Calculations on BaAuInO4 in Pnna, no. 52 with PET-MAD, harmonic, on a structure that the potential relaxed and DFT didn't yield a lowest optical phonon at Γ (negative if imaginary) by a learned potential of 48 cm⁻¹, a highest phonon at Γ without the LO shift by a learned potential of 610 cm⁻¹, a lowest phonon among the waves that double the cell (negative if imaginary) by a learned potential of 35 cm⁻¹, a most imaginary phonon (negative, or 0 if there is none) by a learned potential of 0 cm⁻¹, a top of the phonon spectrum by a learned potential of 620 cm⁻¹ and a mean phonon frequency by a learned potential of 296 cm⁻¹. Calculations on ZrSnS4 in P2/c with r²SCAN+rVV10 yield a net moment of 0.00 μB per atom. Calculations on nickel(II) pyrophosphate in P-31m, no. 162 with r²SCAN+U yield a lead of parallel spins over the best other order of -7.5 meV per magnetic atom. With r²SCAN+U, we obtain for NiVO3 in Cc, no. 9 (remark: not an altermagnet) a spin polarisation of a current along its best direction of 0.00 %, a largest altermagnetic splitting of 0.00 eV and a mean altermagnetic splitting of 0.000 eV.